- HfZrTa2Si2 [Fmm2]: PET-MAD-S 1.6 (machine-learned potential) K0 150 GPa
- rhombohedral WNbTa₂Se₆ [#146]: HSE06 volume per atom 19.9 Å³ per atom
- tetragonal AlAg₂LaMg [#119]: HSEsol computed energy band gap 0.00 eV
- Sn [Cmcm]: PBEsol wavenumber of the lowest-lying optical phonon at the Brillouin zone centre (negative if imaginary) 17.22 cm-1, average lattice thermal conductivity at 300 K 5.208 W m⁻¹ K⁻¹, mean κ_lat of the monoisotopic crystal at T = 300 K 5.310 W m⁻¹ K⁻¹; vs experiment: Sn (β, I41/amd): thermal conductivity 67 W/(m K)
- Ba2CrNbSO5 [I4mm]: HSE06 (remark: not the ground state) heat of formation -2.51 eV atom⁻¹
- triclinic SiAsS [#2], under uniaxial strain of +1.2% in the [100] direction: rVV10 computed minimum direct band gap 1.683 eV
- hexagonal CdKSb [#194]: HSE06 computed energy band gap 0.73 eV
- Ag2ZnPbS2Te2 [Fmm2]: PET-OMAD-S (machine-learned potential) heat of formation -0.17 eV atom⁻¹
- tetragonal Ga₂NbMg [#123]: SOGGA electronic DOS in a window of about ±0.2 eV centered on the Fermi energy 0.524 states/eV per atom, average Fermi velocity 5.430 10⁵ m/s, polycrystalline shear modulus in the Voigt-Reuss-Hill approximation 60.73 GPa, VRH-averaged elastic modulus E 154.7 GPa, elastic stiffness coefficient c11 162.0 GPa, elastic stiffness coefficient c12 78.51 GPa
- monoclinic ordered Ga₀.₂₅Al₀.₇₅As [#8]: r2SCAN polycrystalline shear modulus in the Voigt-Reuss-Hill approximation 44.32 GPa, VRH-averaged elastic modulus E 111.1 GPa, isotropic Poisson ratio (VRH) 0.253, HV (empirical estimate) 6.693 GPa, polycrystalline P-wave velocity 5.729 km s⁻¹
- tetragonal AgCs₂Cl [#123]: PBEsol K0 14 GPa
- orthorhombic HgZr₂N [#63]: vdW-DF3-opt1 computed energy band gap 0.00 eV